First-principles data

low-density amorphous InGaZnO4 (5.53 g/cm³), O atom (bonded to 3 In and 1 Zn; 3.72 Å from the defect) at interstitial H (charge -1; as a hydroxyl; nearest metals Ga at 2.3 Å, Zn at 2.6 Å, In at 2.8 Å, In at 2.8 Å and Zn at 2.9 Å) / r²SCAN (remark: not checked against measurements; a learned potential made the glass; it may ionize in a larger cell; metals trap two of the electrons, and in HSE06 such forms are almost never as stable as charge +1; includes a lasting rearrangement of the glass; without the cell's charged background, about 0.2 eV higher per unit of positive charge; with the core hole its sign may differ) / initial-state ΔBE(O 1s) vs. the O mean in the defect-free film: 0.09 eV / defect-induced initial-state shift in the O 1s binding energy of the same atom: 0.04 eV